Computed values

Compound  Case  Method  Remark  Reactive adsorption energy relative to the gas-phase molecule (negative = exothermic) [eV]
HF adsorbed on AlN(0001) with OH on 3/4 of the top Al atoms and H2O on the remaining 1/4  coverage 1.00 per nm², reacted: split into F (unbound) and H (on O), 1 F-H bond opened  HSE06-D3//r²SCAN+rVV10  not checked against measurements; the slab has an unscreened polarization field; the surface is metastable, as it has a lower form; other products may be lower  -0.90
BCl3 adsorption on Si(100)-2×1 with a single F on each atom of every dimer  coverage 0.85 per nm², reacted: split into BFCl2 (with F from the surface, unbound) and Cl (on Si), 1 B-Cl bond opened  ωB97M-V//r²SCAN+rVV10  not checked against measurements; other products may be lower  -0.78
MoOCl4 on a-SiO2 with 4.1 F per nm²  coverage 0.69 per nm², reacted: split into MoOCl3 (on O) and Cl (on Si), 1 Mo-Cl bond opened  HSE06-D3//r²SCAN+rVV10  not checked against measurements; one small patch, and a learned potential made the glass; the surface is metastable, as it has a lower form; other products may be lower  -1.11
B2H6 adsorbed on hydroxylated monoclinic HfO2(-111), with 2.3 terminal OH and 2.3 bridging OH per nm²  coverage 0.76 per nm², reacted: 1 of its B on 1 O, 2 of its H on 1 Hf, rearranged, and in the adsorbate 1 B-H bond opened  HSE06-D3//r²SCAN+rVV10  not checked against measurements; other products may be lower  -1.30
Si(nPr)Cl3 adsorbed on bare TiN(100)  coverage 0.86 per nm², reacted: split into SiC3H7Cl2 (on Ti) and Cl (on Ti), 1 Si-Cl bond opened  rev-vdW-DF2  the same calculation in r2SCAN+rVV10 missed its lab check; other products may be lower  -2.23
SiH3Cl adsorbed on bare anatase TiO2(101)  coverage 0.86 per nm², reacted: split into SiH3 (on O) and Cl (on Ti), 1 Si-Cl bond opened  HSE06-D3//r²SCAN+rVV10  not checked against measurements; other products may be lower  -1.33
BuSH adsorbed on bare Mo(110)  coverage 0.89 per nm², reacted: split into C4H9S (on Mo) and H (on Mo), 1 S-H bond opened  vdW-DF2  the same calculation in r2SCAN+rVV10 missed its lab check; other products may be lower  -2.62
H2S on an otherwise clean Re(0001) surface  coverage 0.95 per nm², reacted: split into S (on Re) and 2 × H (on Re), 2 S-H bonds opened  r²SCAN+rVV10  this method missed its lab check; other products may be lower  -4.41
2,2,6,6-tetramethyl-3,5-heptanedione (enol) adsorbed on Si0.5Ge0.5(100)-(2×1), with one H on each dimer atom  coverage 0.41 per nm², reacted: C11H21O2 (with H from the surface, on Si)  r²SCAN+rVV10  not checked against measurements; one random arrangement of the alloy; other products may be lower  -1.36
adsorbed CH2 on unpassivated Ge(100) with a p(2×2) buckled-dimer reconstruction  coverage 0.78 per nm², reacted: its C on 2 Ge, inserted into a surface bond, and in the surface 1 Ge-Ge bond opened  r²SCAN+rVV10  this method missed its lab check; other products may be lower  -4.05
Ta(NMe2)5 adsorbed on bare α-Al2O3(0001)  coverage 0.73 per nm², reacted: split into TaC8H24N4 (on Al and O) and C2H6N (on Al), 1 Ta-N bond opened  HSE06-D3//r²SCAN+rVV10  not checked against measurements; other products may be lower  -4.72
CF2 on an otherwise clean W(110) surface  coverage 0.88 per nm², reacted: split into CF (on W) and F (on W), 1 C-F bond opened  rev-vdW-DF2  the same calculation in r2SCAN+rVV10 missed its lab check; other products may be lower  -4.91
hydroxylated β-Ga2O3(010) (5.8 terminal + 5.8 bridging OH per nm²) with adsorbed HCl  coverage 0.73 per nm², reacted: split into Cl (on Ga) and H (on O), 1 Cl-H bond opened  HSE06-D3//r²SCAN+rVV10  not checked against measurements; other products may be lower  -1.40
θ-TaN(0001) with a full layer of NH in the next N sites and adsorbed F2  coverage 1.12 per nm², reacted: split into 2 × F (on Ta), 1 F-F bond opened  RPBE  not checked against measurements; an idealized termination  -6.61
1,3-dimethylimidazol-2-ylidene adsorbed on Ru(0001), with a full layer of H in fcc hollows  coverage 0.99 per nm², reacted: C5H9N2 (with H from the surface, unbound)  rev-vdW-DF2  not checked against measurements; other products may be lower  -1.63